Mg2Zn3SSe4 (space group R3m) / HSE / calculated VBM–CBM gap: 2.69 eV
Ru5CoWTa (space group No. 71) / PET-OMat-S (machine-learned potential) / atomic volume: 14.2 Å^3/atom
Te2Se (space group No. 160), (0001) biaxial strain, ε = -2.4% / evGW@r2SCAN / calculated VBM–CBM gap: 0.75 eV
indium(III) antimonide / SCAN0 / calculated VBM–CBM gap: 0.89 eV [experimental value: band gap = 0.17 eV (zincblende, 300 K)]
NiRuSi2 (space group No. 8) / MACE-MPA-0 (machine-learned potential) / VRH shear modulus G: 78.35 GPa / polycrystalline Young's modulus (Hill): 207.2 GPa / Voigt-Reuss-Hill Poisson ratio ν_VRH: 0.323 / longitudinal acoustic velocity (polycrystalline average): 6.388 km/s / polycrystalline shear wave velocity: 3.269 km/s / Debye temperature (elastic): 473.3 K
ZnRhSr (space group No. 129) / HSE / density of states N(E) averaged over approximately EF ± 0.2 eV: 0.375 states/eV per atom
SnInPd (space group No. 131) / GGA-PBEsol / atomic volume: 21.8 Å^3/atom
V3Ti5 (space group No. 123) / r²SCAN (remark: doubtful) / lattice parameter c: 12.66 Å
YPtGe3 (space group I4mm) / MS2 / density of states N(E) averaged over approximately EF ± 0.2 eV: 0.289 states/eV per atom
PdZnP (space group No. 216) / HSE12s / incompressibility: 116 GPa
PdMoV2 (space group No. 123) / HSE / single-crystal elastic constant C13: 148.4 GPa / single-crystal elastic constant C33: 338.8 GPa / single-crystal elastic constant C44: 72.24 GPa / Voigt-Reuss-Hill Poisson ratio ν_VRH: 0.373 / longitudinal acoustic velocity (polycrystalline average): 5.840 km/s / polycrystalline shear wave velocity: 2.629 km/s
VCrNi8 (space group P4/m) / HSE / density of states N(E) averaged over approximately EF ± 0.2 eV: 0.566 states/eV per atom
WGeSi (space group No. 107) / HSE (remark: without LO-TO splitting) / top zone-centre optical mode: 392 cm⁻¹
RhAg3 (space group No. 194) / OFR2 (remark: doubtful: it includes the strain energy of another functional's geometry) / enthalpy of formation: 0.23 eV/atom
ZrMoP (space group P-62m) / r²SCAN / atomic volume: 16.0 Å^3/atom
wurtzite zinc telluride (space group No. 186) / r²SCAN / unit-cell edge length a: 4.313 Å / lattice parameter c: 7.097 Å / ρ: 5.606 g/cc / mean nearest-neighbor separation: 2.647 Å [experimental value: a = 4.31, c = 7.09 Å (wurtzite, 298 K); ZnTe (sphalerite type, F-43m): density = 5.641 g/cm³ (298 K, X-ray diffraction)]